First-principles data

rhombohedral CsRbHCl in R3m, No. 160; HSE12s; theoretical lowest direct bandgap: 4.455 eV